Calculated properties

| compound | space group | theory | ΔE$_{f}$ [eV per atom] |
|---|---|---|---|
| triclinic Tl$_{2}$Se$_{3}$(PF$_{6}$)$_{2}$ | #1 | r²SCAN+rVV10 | -2.27 |
| rhombohedral LiSnN | #166 | r²SCAN+rVV10 | -0.25 |